Computed values

Crystal; Space group; Method; Result
triclinic Mg1 Ni1 Zn3; No. 1; DFT-r2SCAN; "⟨q_Bader⟩(Mg) 1.57 e; ⟨q_Bader⟩(Ni) -0.63 e; ⟨q_Bader⟩(Zn) -0.31 e"
LaPt2Ga2; P4/nmm; DFT-r2SCAN; "NN Pt–Ga separation 2.49 Å; NN La–Pt separation 3.31 Å"
tetragonal Cu1 P1 Pt5; No. 123; DFT-r2SCAN; "DOS at the Fermi level (SOC included) 0.74 per eV per atom; spin-orbit-corrected cohesive energy E_coh 4.97 eV per atom"
hexagonal Ge1 Rh2 Y1; No. 194; DFT-r2SCAN; "average QTAIM atomic volume of Y 15.0 Å3; average QTAIM atomic volume of Rh 19.3 Å3; average QTAIM atomic volume of Ge 14.9 Å3"
orthorhombic URe2; -; DFT-r2SCAN; net magnetic moment μ 0.5 μB per atom
triclinic Gd4 Hf3 O12; No. 2; DFT-r2SCAN; enthalpy of formation -3.8 eV per atom
rhombohedral As3 Sb1 Te4 Y8; No. 166; r2SCAN+rVV10; "As 4s-band center vs. EF (occupied states) -11.43 eV; As 4p orbital occupancy per atom 4.0; As 4p-band center vs. EF (occupied states) -3.35 eV; Te 5s orbital occupancy per atom 1.6; Te 5s-band center vs. EF (occupied states) -12.52 eV; Te 5p orbital occupancy per atom 4.6"
rhombohedral Pu1 Te8 Tl3 U3; No. 166; r2SCAN+rVV10; "unsigned on-site spin magnetic moment (U, w/ SOC) 2.43 μ_B; unsigned on-site spin magnetic moment (Pu, w/ SOC) 4.82 μ_B; total ms (with SOC) 12.55 μB per formula unit"
tetragonal Ba1 Na2 O7 Pu2; No. 139; DFT-HSE06; theoretical electronic band gap 2.7 eV
orthorhombic Co2 Hf2 In1; No. 71; DFT-r2SCAN; net magnetic moment μ 0.3 μB per atom
tetragonal CaCuCmO3Cl; No. 129; r2SCAN shifted to the HSE06 gap; "long-wavelength limit of the optical refractive index n∞ 2.14; ε∞ 4.58; n(589 nm) 2.25; long-wavelength birefringence 0.302; birefringence at a wavelength of 589 nm 0.414; lowest photon energy with direct absorption coefficient α_dir ≥ 1 μm⁻¹ 3.24 eV"
tetragonal plutonium oxybromide; No. 129; r2SCAN shifted to the HSE06 gap; "lowest photon energy with direct absorption coefficient α_dir ≥ 1 μm⁻¹ 2.86 eV; theoretical absorption edge offset above Eg 0.00 eV; lowest photon energy with direct absorption coefficient α_dir ≥ 10 μm⁻¹ 3.01 eV; 589 nm absorption coefficient due to k-conserving transitions 0.00 per μm; ideal PCE at 0.5 μm absorber thickness (direct transitions only) 6.3 %"